Relaxed structures from a DFT study of AlH(CH3) adsorbed on Al-terminated RuAl(100) precovered with 6.5 CH3 per nm²

They can include metastable forms and reference structures, such as a clean host or a free molecule. Learned potentials proposed many of the starting structures, and made any amorphous part.

A slab (Al49C8H25Ru36), relaxed in rev-vdW-DF2 with the first 48 atoms held:
118
Lattice="10.7907 0 0 -4.1503 9.9606 0 0 0 25" pbc="T T F"
Al 0 0 6
Al 4.15 0.83 6
Al 8.3 1.66 6
Al 1.66 2.49 6
Al 5.81 3.32 6
Al -0.83 4.15 6
Al 3.32 4.98 6
Al 7.471 5.81 6
Al 0.83 6.64 6
Al 4.98 7.471 6
Al -1.66 8.3 6
Al 2.49 9.131 6
Ru 2.075 0.415 7.496
Ru 6.225 1.245 7.496
Ru -0.415 2.075 7.496
Ru 3.735 2.905 7.496
Ru 7.886 3.735 7.496
Ru 1.245 4.565 7.496
Ru 5.395 5.395 7.496
Ru -1.245 6.225 7.496
Ru 2.905 7.056 7.496
Ru 7.055 7.886 7.496
Ru 0.415 8.716 7.496
Ru 4.565 9.546 7.496
Al 0 0 8.993
Al 4.15 0.83 8.993
Al 8.3 1.66 8.993
Al 1.66 2.49 8.993
Al 5.81 3.32 8.993
Al -0.83 4.15 8.993
Al 3.32 4.98 8.993
Al 7.471 5.81 8.993
Al 0.83 6.64 8.993
Al 4.98 7.471 8.993
Al -1.66 8.3 8.993
Al 2.49 9.131 8.993
Ru 2.075 0.415 10.489
Ru 6.225 1.245 10.489
Ru -0.415 2.075 10.489
Ru 3.735 2.905 10.489
Ru 7.886 3.735 10.489
Ru 1.245 4.565 10.489
Ru 5.395 5.395 10.489
Ru -1.245 6.225 10.489
Ru 2.905 7.056 10.489
Ru 7.055 7.886 10.489
Ru 0.415 8.716 10.489
Ru 4.565 9.546 10.489
Al 0.824 6.612 11.949
Al 4.173 0.865 11.971
Al 8.325 1.641 11.957
Al 1.678 2.479 11.98
Al 5.801 3.323 12
Al -0.844 4.181 11.976
Al 3.312 4.979 11.987
Al 7.445 5.811 12.005
Al 5.036 7.464 12.011
Al -1.704 8.296 12.001
Al 2.478 9.151 11.972
Al 6.634 9.945 11.995
Ru 2.891 7.068 13.438
Ru 0.413 8.715 13.45
Ru 2.089 0.415 13.474
Ru 6.302 1.265 13.538
Ru -0.406 2.166 13.508
Ru 3.723 2.972 13.549
Ru 7.906 3.623 13.51
Ru 1.234 4.489 13.525
Ru 5.348 5.363 13.55
Ru -1.247 6.25 13.488
Ru 4.518 9.549 13.477
Ru 7.095 7.883 13.865
Al -0.041 0.132 14.739
Al 4.189 0.871 14.694
Al 7.497 5.616 14.735
Al 0.853 6.614 14.696
Al 4.798 7.481 14.852
Al 2.421 9.121 15.039
Al 8.372 1.602 15.101
Al 1.692 2.431 15.09
Al 5.804 3.295 15.105
Al -0.835 4.215 15.077
Al 3.24 5.028 15.088
Al -1.499 8.387 15.07
Al 6.833 7.663 16.424
H 5.075 7.629 16.523
C -0.929 4.577 17.05
C 2.261 8.929 17.028
C 8.72 1.311 17.058
C 1.734 2.121 17.07
C 5.876 3.332 17.102
C 3.021 5.272 17.066
C -1.289 8.643 17.07
H 9.239 0.342 17.206
H -0.433 9.333 17.16
H 1.974 5.517 17.319
H -0.551 5.591 17.266
H 1.622 8.07 17.298
H 1 1.357 17.384
H 2.727 1.759 17.389
H 8.826 4.535 17.43
H 9.361 2.09 17.492
H 6.908 3.256 17.475
H 5.451 4.266 17.495
H 3.642 6.097 17.451
H 3.237 8.761 17.509
H 1.819 9.822 17.502
H 5.307 2.503 17.56
H 3.278 4.367 17.633
H -1.006 7.736 17.626
H -2.101 9.132 17.632
H 7.804 1.253 17.662
H 1.522 3.026 17.655
H -0.337 3.878 17.657
C 7.058 7.015 18.266
H 6.276 6.267 18.468
H 8.04 6.579 18.482
H 6.898 7.859 18.958

A slab (Al49C8H25Ru36), relaxed in rev-vdW-DF2 with the first 48 atoms held:
118
Lattice="10.7907 0 0 -4.1503 9.9606 0 0 0 25" pbc="T T F"
Al 0 0 6
Al 4.15 0.83 6
Al 8.3 1.66 6
Al 1.66 2.49 6
Al 5.81 3.32 6
Al -0.83 4.15 6
Al 3.32 4.98 6
Al 7.471 5.81 6
Al 0.83 6.64 6
Al 4.98 7.471 6
Al -1.66 8.3 6
Al 2.49 9.131 6
Ru 2.075 0.415 7.496
Ru 6.225 1.245 7.496
Ru -0.415 2.075 7.496
Ru 3.735 2.905 7.496
Ru 7.886 3.735 7.496
Ru 1.245 4.565 7.496
Ru 5.395 5.395 7.496
Ru -1.245 6.225 7.496
Ru 2.905 7.056 7.496
Ru 7.055 7.886 7.496
Ru 0.415 8.716 7.496
Ru 4.565 9.546 7.496
Al 0 0 8.993
Al 4.15 0.83 8.993
Al 8.3 1.66 8.993
Al 1.66 2.49 8.993
Al 5.81 3.32 8.993
Al -0.83 4.15 8.993
Al 3.32 4.98 8.993
Al 7.471 5.81 8.993
Al 0.83 6.64 8.993
Al 4.98 7.471 8.993
Al -1.66 8.3 8.993
Al 2.49 9.131 8.993
Ru 2.075 0.415 10.489
Ru 6.225 1.245 10.489
Ru -0.415 2.075 10.489
Ru 3.735 2.905 10.489
Ru 7.886 3.735 10.489
Ru 1.245 4.565 10.489
Ru 5.395 5.395 10.489
Ru -1.245 6.225 10.489
Ru 2.905 7.056 10.489
Ru 7.055 7.886 10.489
Ru 0.415 8.716 10.489
Ru 4.565 9.546 10.489
Al 1.641 2.471 11.945
Al 4.163 0.792 12.002
Al 8.276 1.673 11.982
Al 5.834 3.357 11.975
Al -0.831 4.13 11.98
Al 3.346 4.989 11.979
Al 7.458 5.804 11.995
Al 0.809 6.691 12.008
Al 4.954 7.48 11.974
Al -1.645 8.28 12.004
Al 2.481 9.12 11.999
Al -4.113 9.956 11.967
Ru 1.258 4.553 13.428
Ru 2.099 0.414 13.479
Ru 6.211 1.266 13.483
Ru -0.481 2.026 13.518
Ru 3.737 2.913 13.453
Ru 7.945 3.754 13.549
Ru -1.275 6.162 13.507
Ru 2.913 7.019 13.503
Ru 6.972 7.87 13.518
Ru 4.665 9.591 13.504
Ru 5.386 5.471 13.554
Ru 0.414 8.754 13.871
Al 1.621 2.496 14.682
Al 5.83 3.373 14.716
Al 2.66 9.167 14.731
Al 0.835 6.456 14.834
Al -1.801 8.24 14.761
Al 3.321 4.928 15.044
Al 0.082 0.018 15.085
Al 4.114 1.003 15.069
Al 8.235 1.67 15.086
Al -0.765 4.082 15.072
Al 7.459 5.805 15.107
Al 4.922 7.512 15.101
Al 0.55 8.447 16.446
H 0.759 6.699 16.492
C 3.148 4.773 17.034
C 0.479 0.121 17.053
C 4.054 1.292 17.062
C 7.917 1.56 17.064
C -0.493 3.965 17.055
C 7.562 5.954 17.099
C 4.605 7.706 17.072
H 3.621 2.298 17.172
H 1.189 0.941 17.255
H 0.118 3.083 17.316
H 2.435 3.984 17.323
H 3.54 7.931 17.272
H 7.453 0.601 17.357
H 7.23 2.361 17.39
H -2.181 6.017 17.435
H -3.198 9.156 17.428
H 5.047 1.336 17.535
H 4.108 4.551 17.53
H 0.025 4.848 17.46
H 2.767 5.707 17.475
H 7.041 6.851 17.463
H 5.189 8.523 17.515
H -1.443 3.862 17.597
H 7.114 5.088 17.62
H 4.835 6.788 17.63
H 10.386 0.304 17.681
H 3.42 0.63 17.671
H 8.834 1.665 17.661
C 0.817 8.562 18.395
H 1.368 7.669 18.723
H 1.354 9.461 18.722
H -0.165 8.557 18.897

A slab (Al48C7H21Ru36), relaxed in rev-vdW-DF2 with the first 48 atoms held:
112
Lattice="10.7907 0 0 -4.1503 9.9606 0 0 0 25" pbc="T T F"
Al 0 0 6
Al 4.15 0.83 6
Al 8.3 1.66 6
Al 1.66 2.49 6
Al 5.81 3.32 6
Al -0.83 4.15 6
Al 3.32 4.98 6
Al 7.471 5.81 6
Al 0.83 6.64 6
Al 4.98 7.471 6
Al -1.66 8.3 6
Al 2.49 9.131 6
Ru 2.075 0.415 7.496
Ru 6.225 1.245 7.496
Ru -0.415 2.075 7.496
Ru 3.735 2.905 7.496
Ru 7.886 3.735 7.496
Ru 1.245 4.565 7.496
Ru 5.395 5.395 7.496
Ru -1.245 6.225 7.496
Ru 2.905 7.056 7.496
Ru 7.055 7.886 7.496
Ru 0.415 8.716 7.496
Ru 4.565 9.546 7.496
Al 0 0 8.993
Al 4.15 0.83 8.993
Al 8.3 1.66 8.993
Al 1.66 2.49 8.993
Al 5.81 3.32 8.993
Al -0.83 4.15 8.993
Al 3.32 4.98 8.993
Al 7.471 5.81 8.993
Al 0.83 6.64 8.993
Al 4.98 7.471 8.993
Al -1.66 8.3 8.993
Al 2.49 9.131 8.993
Ru 2.075 0.415 10.489
Ru 6.225 1.245 10.489
Ru -0.415 2.075 10.489
Ru 3.735 2.905 10.489
Ru 7.886 3.735 10.489
Ru 1.245 4.565 10.489
Ru 5.395 5.395 10.489
Ru -1.245 6.225 10.489
Ru 2.905 7.056 10.489
Ru 7.055 7.886 10.489
Ru 0.415 8.716 10.489
Ru 4.565 9.546 10.489
Al 10.777 0.017 11.973
Al 4.17 0.859 11.986
Al 8.318 1.659 11.993
Al 1.674 2.477 11.993
Al 5.814 3.306 12.007
Al -0.839 4.164 11.992
Al 3.303 4.983 11.989
Al 7.454 5.786 11.977
Al 0.833 6.621 11.966
Al 4.995 7.464 11.966
Al -1.658 8.306 11.976
Al 2.471 9.143 11.988
Ru 2.082 0.406 13.495
Ru -0.403 2.149 13.538
Ru 7.901 3.679 13.55
Ru 1.244 4.492 13.541
Ru 5.353 5.348 13.527
Ru -1.26 6.24 13.485
Ru 2.913 7.071 13.481
Ru 7.086 7.893 13.501
Ru 0.401 8.716 13.495
Ru 4.513 9.544 13.507
Ru 6.289 1.255 13.559
Ru 3.726 2.97 13.557
Al 10.765 0.028 14.719
Al 4.175 0.863 14.732
Al 7.451 5.779 14.736
Al 0.835 6.613 14.71
Al 5 7.466 14.743
Al 8.375 1.622 15.104
Al 1.687 2.427 15.104
Al 5.824 3.302 15.107
Al -0.843 4.229 15.096
Al 3.266 5.038 15.098
Al -1.648 8.307 15.068
Al 2.435 9.106 15.073
C 8.702 1.33 17.061
C 1.766 2.147 17.083
C 5.917 3.412 17.098
C -0.864 4.605 17.064
C 3.153 5.34 17.072
C -1.747 8.307 17.062
C 2.227 8.911 17.053
H 9.339 0.436 17.207
H -0.427 5.598 17.271
H 1.588 8.044 17.297
H 0.944 1.499 17.434
H 2.708 1.65 17.375
H 5.707 4.437 17.444
H 2.131 5.626 17.378
H 3.818 6.165 17.387
H -2.177 7.368 17.448
H -2.384 9.131 17.427
H 9.223 2.175 17.53
H 6.915 3.138 17.467
H -1.894 4.629 17.462
H -0.762 8.431 17.543
H 1.747 9.797 17.503
H 7.782 1.145 17.633
H 5.189 2.751 17.6
H 3.183 8.758 17.578
H 1.706 3.083 17.656
H -0.301 3.875 17.662
H 3.429 4.456 17.661
